r2SCAN with HSE06 band edges run on YRh5/GaAs (110) metal-semiconductor junction (remark: this method failed its lab check) finished: n-SBH = 0.70 eV, p-SBH = 0.52 eV
r2SCAN with HSE06 band edges run on WSi2/O-terminated diamond (001) metal-semiconductor junction (remark: this method failed its lab check) finished: n-SBH = 3.88 eV, p-SBH = 1.42 eV
r2SCAN+rVV10 with HSE06 band edges run on SiC (110) (F-43m) with a ScAl3 (100) overlayer (remark: this method failed a lab check: a barrier's change between two metals on one substrate) finished: n-SBH = 0.51 eV, p-SBH = 1.72 eV
r2SCAN+rVV10 with HSE06 band edges run on Li2S (110) with a cubic La (111) overlayer (remark: this method failed a lab check: a barrier's change between two metals on one substrate) finished: n-SBH = 0.64 eV, p-SBH = 3.69 eV
r2SCAN with HSE06 band edges run on Gd3Si5/diamond (111) metal-semiconductor junction (remark: this method failed its lab check; 4f levels left out) finished: n-SBH = 4.01 eV, p-SBH = 1.29 eV
r2SCAN with HSE06 band edges run on Ta2Ni/Ge (001) metal-semiconductor junction (remark: this method failed its lab check) finished: n-SBH = 0.59 eV, p-SBH = 0.06 eV
r2SCAN+rVV10 with HSE06 band edges run on InSe (0001) (P6_3/mmc) with a Cr3C (010) overlayer (remark: this method failed a lab check: a barrier's change between two metals on one substrate) finished: n-SBH = 0.49 eV, p-SBH = 0.63 eV
r2SCAN+rVV10 with HSE06 band edges run on Rh2S3 (100) with a Mo3B2 (100) overlayer (remark: this method failed a lab check: a barrier's change between two metals on one substrate) finished: n-SBH = 0.46 eV, p-SBH = 0.68 eV
r2SCAN+rVV10 with HSE06 band edges run on Zn (0001)/ZnO (11−20) finished: n-SBH = 0.00 eV
r2SCAN+rVV10 with HSE06 band edges run on Co(0001) on LiNbO3(11−20) (lithium niobate structure) finished: n-SBH = 1.05 eV
r2SCAN with HSE06 band edges run on NbSi2 on AlGaAs2(110) (remark: this method failed a lab check: a barrier's change between two contacts on one III–V crystal; this method failed a lab check: a barrier's change between two nitrides or other such compounds on Si or Ge) finished: n-SBH = 0.91 eV, p-SBH = 0.83 eV
r2SCAN with HSE06 band edges run on Zr3Si2/diamond (001) metal-semiconductor junction (remark: this method failed its lab check) finished: n-SBH = 3.71 eV, p-SBH = 1.59 eV
r2SCAN with HSE06 band edges run on Pd2Ga/Ge (110) metal-semiconductor junction (remark: this method failed its lab check) finished: n-SBH = 0.62 eV, p-SBH = 0.03 eV
r2SCAN with hybrid band edges run on GaSb–a-Al0.6Si0.4O0.38N0.88 interface (remark: a learned potential made the glass; this method failed its lab check) finished: CBO (Al0.6Si0.4O0.38N0.88 − GaSb) = 2.067 eV, VBO (GaSb − Al0.6Si0.4O0.38N0.88) = 2.385 eV
r2SCAN with HSE06 band edges run on Pt5Ga3/AlP (110) metal-semiconductor junction (remark: this method failed its lab check) finished: n-SBH = 0.92 eV, p-SBH = 1.34 eV
r2SCAN with hybrid band edges run on SiGe–a-BaO interface (remark: a learned potential made the glass; this method failed its lab check) finished: CBO (BaO − SiGe) = 0.927 eV, VBO (SiGe − BaO) = 1.889 eV
r2SCAN with HSE06 band edges run on PtGa2/diamond (110) metal-semiconductor junction (remark: this method failed its lab check) finished: n-SBH = 4.22 eV, p-SBH = 1.08 eV
r2SCAN+rVV10 with HSE06 band edges run on Mg2GeO4 (110) with a TaSi2 (10-10) overlayer (remark: this method failed a lab check: a barrier's change between two metals on one substrate) finished: n-SBH = 1.13 eV, p-SBH = 4.12 eV
r2SCAN+rVV10 with HSE06 band edges run on P4/mbm YB4(100) on R-3m RbTmS2(0001) (remark: this method failed a lab check: a barrier's change between two metals on one substrate; 4f levels left out) finished: n-SBH = 2.02 eV, p-SBH = 1.16 eV
r2SCAN with HSE06 band edges run on CuAl/6H-SiC (0001) metal-semiconductor junction (remark: this method failed its lab check) finished: n-SBH = 1.21 eV, p-SBH = 1.70 eV
r2SCAN+rVV10 with HSE06 band edges run on PtTe2–1L-phosphorene interface (remark: this method failed a lab check: a barrier's change between two contacts, against spectra) finished: n-SBH = 0.533 eV, p-SBH = 0.985 eV
r2SCAN+rVV10 with HSE06 band edges run on InGaAs2 (100) [zincblende (110)] with a V2AlC (0001) overlayer (remark: this method failed a lab check: a barrier's change between two metals on one substrate) finished: n-SBH = 0.33 eV, p-SBH = 0.22 eV
r2SCAN with HSE06 band edges run on Ca5Au2/Si (110) metal-semiconductor junction (remark: this method failed its lab check) finished: n-SBH = 0.49 eV, p-SBH = 0.63 eV
r2SCAN+rVV10 with HSE06 band edges run on P4/mmm NbIr(100) on P-3m1 Ho2O2Se(01-11) (remark: this method failed a lab check: a barrier's change between two metals on one substrate; 4f levels left out) finished: n-SBH = 1.17 eV, p-SBH = 1.79 eV